Calculated properties

When the reaction O(surface) + F2(g) → 2 F(surface) + 1/2 O2(g) on rearranged form of fluorinated monoclinic ZrO2(-111), with F, after replacing 1.5 O per nm² by 2 F each (1.33 nm² cell) is calculated with r2SCAN+rVV10 (remark: not checked against measurements; a rebuilt layer, which a real surface needn't reach), the mean reaction energy (from zero up to this coverage) is -4.43 eV.

When a Ga atom (with a share of the trapped electrons; neighbours O at 1.88, 1.91 and 1.93 Å; nearest metal In at 2.62 Å; 3.0 Å from the defect) at interstitial H (charge -1; as a hydroxyl; nearest metals Ga at 2.6 Å, Ga at 2.7 Å, Zn at 2.8 Å, In at 2.9 Å and In at 3.0 Å) in reduced-density amorphous InGaZnO₄ (ρ = 5.53 g cm⁻³) is calculated with HSE06 on r2SCAN geometries (remark: such values missed their lab check; a learned potential made the glass; metals trap two of the electrons, and in HSE06 such forms are almost never as stable as charge +1; includes a lasting rearrangement of the glass), the quadrupole coupling C_Q of ⁷¹Ga is 26.3 MHz and the field-gradient asymmetry η is 0.30.

When the gas-phase reaction P(NHMe)3 → PH(NHMe)2 + HN=CH2 is calculated with CCSD(T)//PBE0-D3(BJ) (remark: not checked against measurements), the activation enthalpy at 298 K (one step) is 273.9 kJ/mol.

When the isolated neutral Cl–Mo diatomic system (in the lowest electronic state located) is calculated with scalar-relativistic r2SCAN, the energy of the next electron configuration found above the lowest (0.6 Å apart) is 0.76 eV, the energy of the next electron configuration found above the lowest (0.7 Å apart) is 0.12 eV, the energy of the next electron configuration found above the lowest (0.8 Å apart) is 0.62 eV, the energy of the next electron configuration found above the lowest (0.9 Å apart) is 0.32 eV, the energy of the next electron configuration found above the lowest (1 Å apart) is 0.93 eV and the energy of the next electron configuration found above the lowest (1.1 Å apart) is 0.06 eV.

When the reaction Mo(NMe2)4 → Mo(NMe2)3* + NMe2* (Mo(NMe2)4 = tetrakis(dimethylamido)molybdenum) on clean (100) surface of TiN (1.16 nm² supercell) is calculated with rev-vdW-DF2//r2SCAN+rVV10 (remark: not checked against measurements), the reaction energy (from the separated reactants to the adsorbed products) is -2.64 eV.

We ran B3LYP-D4/C-PCM on the hydrolytic cleavage of the Ge–F bond in Ge(OH)₃-F in liquid water (associative mechanism, in pure water, 3 extra water molecules treated explicitly) (remark: this method missed its lab check) and found that its Gibbs energy rise at 25 °C (between the two points that set ωB97M-V's barrier) is 30.6 kJ/mol.

We ran PW6B95-D3(BJ)//ωB97X-D3(BJ) on the reactant complex of the gas-phase reaction Mo(MeCp)(CO)(NO) + Si(NH2)4 → MoH(NHSi(NH2)3)(MeCp)(CO)(NO) (singlet; second reactant: a molecular model of an amino group; surface modeled: silicon nitride) (remark: not checked against measurements) and found that its enthalpy at 298 K relative to the separated reactants is -152.2 kJ/mol.

When Ag on Sc's site in L12 Al3Sc (space group Pm-3m) is calculated with RPBE (remark: not checked against measurements), the isotropic principal value of the elastic dipole (positive if it expands the crystal) is 0.9 eV.

We ran ωB97M-V/SMD//B3LYP-D4 on the transition state in the aqueous cleavage of the Ge-H bond of Ge(GeH3)3-H (a cluster model of germanium) by HF (3 further explicit waters, etchant at 1 mol/L, direct path with no adduct; at this point: Ge-F forms, Ge-H breaks and H transfer) and found that its Ge-H Wiberg bond order (bond to the leaving group) is 0.47, its intrinsic atomic orbital charge on the central Ge is 0.28 e, its intrinsic atomic orbital charge on the leaving H is -0.22 e and its Ge-F Wiberg bond order (forming bond) is 0.26.

We ran HSE06 on r2SCAN geometries on a Ga atom (neighbours O at 1.81, 1.85 and 1.89 Å; H at 1.61 Å; nearest metal Ga at 3.19 Å; 1.61 Å from the defect) at an O vacancy holding two H (charge +2; as one H on metal and a hydroxyl; the missing O was bonded to 2 In, 1 Ga and 1 Zn; nearest metals Ga at 1.9 Å, Zn at 2.4 Å, In at 2.7 Å, In at 3.0 Å and In at 3.7 Å) in non-crystalline In–Ga–Zn oxide with [In]:[Ga]:[Zn] = 3:2:1 (remark: such values missed their lab check; a learned potential made the glass) and found that its quadrupole coupling C_Q of ⁷¹Ga is 20.7 MHz and its field-gradient asymmetry η is 0.52.

When an inhibitor layer of isopropanol (bound by iPrOH → C3H7O* + H*, opening a bond of the surface) on a-SiO₂ (4.1 OH/nm²) (1.45 nm² supercell) is calculated with optB88-vdW//r2SCAN+rVV10 (remark: r2SCAN+rVV10 missed its lab check on layers' densities and losses; one more molecule would fit; one patch of a glass that a learned potential made; sensitive to the site; the slab has a lower form; this layer may not form), the reaction energy per added molecule (from 0.7 to 1.4 per nm²) is -1.28 eV and the reaction energy per added molecule (from 1.4 to 2.1 per nm²) is -0.59 eV.

We ran DFT-PBEsol on rocksalt hafnium nitride (space group Fm3̄m, no. 225) (remark: not checked against measurements) and found that its squared Drude plasma energy is 86.8 eV².

We ran DFT-HSE06 on a ruthenium interstitial defect (Ruᵢ) in bixbyite yttrium oxide (remark: a lower state may be missing; less sure for a partly filled d or f shell; the carriers may be the host's own; a charge may not be stable; the host's gap may be too narrow; this method missed its lab check) and found that its transition level above valence band (+4/+3) is 0.52 eV and its transition level below conduction band (+4/+3) is 5.13 eV.

When gaseous PbBr (name: lead monobromide) is calculated with ωB97X-D3(BJ), the zero-point energy is 0.014 eV and the harmonic wavenumber is 227 cm-1.

When a substitutional platinum dopant (Pt_Si) in silicon-I (spin magnetic moments of 0 and 1 μB in charge states 0 and -1, respectively) is calculated with DFT-r2SCAN (remark: the spin is unsure; other motions may carry the capture; the carrier changes its orbital on the way; such barriers missed their lab check, and real ones can be far lower), the Marcus capture barrier (hole capture at charge -1) is 0.72 eV.

We ran r2SCAN-D4//ωB97X-D3(BJ) on the product complex of the vapor-phase ligand redistribution Al(C₂H₅)₃ + SiH₂Cl₂ → Al(C₂H₅)₂Cl + SiH₂ClCH₂CH₃ (S = 0) (remark: not checked against measurements) and found that its enthalpy at 298 K relative to the separated reactants is -137.7 kJ/mol.